| Crystal | Symmetry | System | Theory | Softest optical mode frequency at q = 0 (negative if unstable) [cm-1] |
|---|---|---|---|---|
| Co2ZnSn | Fm-3m | (110)-plane biaxial strain: +1.6% | PET-OMat-S (machine-learned potential) | 153.6 |
| Ti2GaSb3 | P-4m2 | in the unit cell of Zr2GaSb3 | DFT (r2SCAN) | 55.92 |